Computed values

[PET-OMat-S (machine-learned potential)] MgCd2O3 in P-3m1, #164, +1.5% equibiaxial strain in (0001), other strain components zero: energy relative to the unstrained cell = 4.862 meV/atom, mean in-plane stress, positive in tension = 4.093 GPa
[PET-MAD-S 1.6 (machine-learned potential)] PdSnF6 in R-3, #148, biaxially strained by +0.75% in the (0001) plane (remark: without LO-TO splitting): top optical phonon = 528 cm-1
[r2SCAN meta-GGA] Y2CoRu3P4 in C222, #21, biaxially strained by -1% in the (001) plane (remark: without LO-TO splitting): top optical phonon = 432 cm-1
[MACE-MPA-0 (machine-learned potential)] BaCdSnO4 in Pmc21: shear modulus (Hill average) = 35.29 GPa, Young's modulus (Hill average) = 90.14 GPa, highest zone-centre vibration of the computed cell = 527.6 cm⁻¹, energy of mixing from Ba2SnO4 and Cd2SnO4 in the Pbam structure = 9.888 meV/atom, Poisson's ratio (Hill average) = 0.277, longitudinal speed of sound in a polycrystal = 4.235 km/s
[LDA (VWN)] SrBi2ZrO6 in R3, #146, at a pressure of 8 GPa: calculated smallest direct gap = 3.064 eV
[HSE06 hybrid DFT] lucabindiite (KAs4O6Cl): calculated smallest direct gap = 4.774 eV
[SevenNet-0 (machine-learned potential)] SrCu2SiS4 in I-42m, #121, biaxially strained by +1.2% in the (001) plane: volume = 20 Å³/atom
[HISS] MoNiAl2 in P4/mmm, #123 (remark: doubtful: differences from other cells or methods may come from unequal k-meshes, smearings or other settings): elastic constant C44 = 111.5 GPa
[HSE06+BSE] CsRb2KH4 in Cmmm, #65: binding energy of the lowest direct exciton = 0.865 eV, energy of the lowest bright exciton = 2.745 eV, refractive index at 589 nm with excitons = 2.111
[MACE-MPA-0 (machine-learned potential)] IrAl2 in Immm, #71: energy of formation = -0.7 eV/atom
[HSE12+SOC] Pd2GeSi in Pmc21: density of states within about 0.2 eV of the Fermi level = 0.216 states/eV per atom
[GGA-PBEsol] Ag2HgGeS3Se in Cm: lowest optical phonon at the zone centre (negative if imaginary) = 21.39 cm⁻¹
[HSE06 hybrid DFT] Ti2VGeSi5 in C2, #5: energy of formation = -0.5 eV/atom
[r2SCAN meta-GGA] InGa2AlAs4 in Amm2, #38, -1% uniaxial deformation along [100]: volume = 24 Å³/atom
[GGA-PBEsol] CaSn2S3 in P-3m1: mean electron mass = 0.19 m_e
[PET-OMat-S (machine-learned potential)] MgZn4SeTe4 in R3m: elastic constant C44 = 16.02 GPa, Poisson's ratio (Hill average) = 0.303, longitudinal speed of sound in a polycrystal = 3.673 km/s, transverse speed of sound in a polycrystal = 1.952 km/s, elastic Debye temperature = 210.6 K